Calculated properties

(132) Cd4MgS5 surface (I-4), outermost layer Cd4MgS5, subsurface Cd4MgS5, from the bulk band edges by r2SCAN+rVV10 → ionization energy 6.37 eV
paramontroseite VO2 (Pnma), (100) surface, ending in O over V by DFT-r2SCAN → atom-projected moment m of the V atoms closest to the surface 0.64 μB
GaCdAsS (R3m), cadmium vacancy (V_Cd), at the defect's most favorable μ limit by r2SCAN with HSE06 band edges (remark: further charges may be stable) → charge-state -1 formation energy (E_F at the VB maximum) 2.28 eV, charge-state -2 formation energy (E_F at the VB maximum) 3.14 eV
(10-11) Au4LaCa2Sr surface (R-3m), outermost layer half a layer of Sr, subsurface Au by DFT-r2SCAN → γ_surf 0.80 J m⁻²
In4Bi3S10 (P-1), selenium on the sulfur site (Se_S), Wyckoff position 2i (0.37, 0.52, 0.9) by r2SCAN with HSE06 band edges → free-to-bound emission linewidth at 300 K (hole capture in charge state +1) 0.35 eV
NaCSO3Cl3·H2O (P2_1/c) by r2SCAN+rVV10 → exfoliation energy normalised by in-plane area 11.4 meV Å⁻², E_exfoliation 14 meV/atom, single-layer ionisation potential 7.60 eV, single-layer electron affinity 2.51 eV
(31-1) C6H8MnO4 surface (C2/c), outermost layer H (out of HCO), subsurface O (out of H2O), H, H (out of HC), C (out of HC), 2 H (out of H2O), C, H, CO (out of HCO) and MnHC2, from the bulk band edges by DFT-HSE06 → EA 1.59 eV
(001) Co2CaSi2 surface (I4/mmm), outermost layer half a layer of Ca, subsurface Si by DFT-r2SCAN → isotropic surface stress f (tensile positive) 0.6 N/m